Computed values

At the DFT (PBEsol) level, ordered Sn0.2Si0.8C (P3m1, No. 156) (-2% axial strain in the [0001] direction) shows a lattice parameter a of 3.183 Å, a c-axis length of 12.81 Å, a crystal density of 4.302 g/cm³, an average nearest-neighbor distance of 1.884 Å, a shortest C–X distance (X in the first shell) of 1.825 Å and a maximum first-shell C–neighbour separation r_max of 2.039 Å.
At the DFT (PBE) level, ordered CuTe0.5Se0.5 (P-6m2, No. 187) (under biaxial strain of -3% in the (0001) plane) shows a lattice parameter a of 3.931 Å, a c-axis length of 5.621 Å, a crystal density of 7.367 g/cm³, an average nearest-neighbor distance of 2.646 Å, a shortest Te–X distance (X in the first shell) of 2.719 Å and a maximum first-shell Te–neighbour separation r_max of 2.719 Å.
At the DFT (PBEsol) level, Al5Cu2NiCo2 (P4mm, No. 99) (under biaxial strain of -0.75% in the (001) plane) shows a lattice parameter a of 2.833 Å, a c-axis length of 14.86 Å, a crystal density of 6.106 g/cm³, an average nearest-neighbor distance of 2.469 Å, a shortest Cu–X distance (X in the first shell) of 2.550 Å and a maximum first-shell Cu–neighbour separation r_max of 3.042 Å.
At the DFT (PBE) level, GaScMgO4 (R3m, No. 160) (+1.5% axial strain in the [0001] direction) shows a lattice parameter a of 3.316 Å, a c-axis length of 25.68 Å, a crystal density of 4.136 g/cm³, an average nearest-neighbor distance of 1.994 Å, a shortest Mg–X distance (X in the first shell) of 1.983 Å and a maximum first-shell Mg–neighbour separation r_max of 2.022 Å.
At the DFT (PBE) level, V2NbHfO8 (C2/m, No. 12) (spin-unpolarized) shows a lattice parameter a of 9.430 Å, a b-axis lattice constant of 6.057 Å, a c-axis length of 4.710 Å, a crystal density of 6.188 g/cm³ and an average nearest-neighbor distance of 1.984 Å.
At the DFT (PBEsol) level, an ultrathin sheet of ordered W0.5Mo0.5S2 (uniaxial strain of -2% parallel to the shortest primitive vector) shows a lattice parameter a of 3.081 Å, a b-axis lattice constant of 5.469 Å, an average nearest-neighbor distance of 2.385 Å, a vertical distance between the top and bottom atoms of 3.143 Å, a shortest Mo–X distance (X in the first shell) of 2.383 Å and a maximum first-shell Mo–neighbour separation r_max of 2.404 Å.
At the PBE+D3(BJ) level, cinnabar-type mercuric oxide (under biaxial strain of -1.5% in the (0001) plane) shows a lattice parameter a of 3.594 Å, a c-axis length of 8.915 Å, a crystal density of 10.82 g/cm³, an average nearest-neighbor distance of 2.074 Å, a shortest O–X distance (X in the first shell) of 2.074 Å and a maximum first-shell O–neighbour separation r_max of 2.074 Å. Experiment gives unstrained HgO (trigonal, P3121) a = 3.577, c = 8.681 Å and a density of 11.14 g/cm³.
At the DFT (PBEsol) level, Hf2MgO5 (Cmcm, No. 63) shows a lattice parameter a of 3.935 Å, a b-axis lattice constant of 10.26 Å, a c-axis length of 10.36 Å, a crystal density of 7.329 g/cm³, an average nearest-neighbor distance of 2.008 Å and a shortest Mg–X distance (X in the first shell) of 1.997 Å.
According to DFT (PBEsol), MgSr4Li (I422, No. 97) has a lattice parameter a of 8.585 Å, a c-axis length of 6.935 Å, a crystal density of 2.480 g/cm³, an average nearest-neighbor distance of 3.585 Å, a shortest Sr–X distance (X in the first shell) of 3.643 Å and a maximum first-shell Sr–neighbour separation r_max of 4.532 Å.
According to PBE+D3(BJ), ordered PtS1.5Se0.5 (P3m1, No. 156) (pressurized to 1 GPa) has a lattice parameter a of 3.590 Å, a c-axis length of 10.07 Å, a crystal density of 8.349 g/cm³, an average nearest-neighbor distance of 2.413 Å and an average distance from the Pt site to its 6 nearest neighbors of 2.420 Å.
At the DFT (PBE) level, Pb2SnTiO6 (P4mm) shows a lattice parameter a of 5.669 Å, a c-axis length of 4.306 Å, a crystal density of 8.125 g/cm³, an average nearest-neighbor distance of 2.065 Å, a shortest Ti–X distance (X in the first shell) of 1.752 Å and a maximum first-shell Ti–neighbour separation r_max of 1.752 Å.
At the DFT (PBEsol) level, LiNa5Se6 (P-62m, No. 189) (-0.8% axial strain in the [001] direction) shows a lattice parameter a of 7.854 Å, a c-axis length of 5.491 Å, a crystal density of 3.392 g/cm³, an average nearest-neighbor distance of 2.701 Å, a shortest Na–X distance (X in the first shell) of 2.939 Å and a maximum first-shell Na–neighbour separation r_max of 3.073 Å.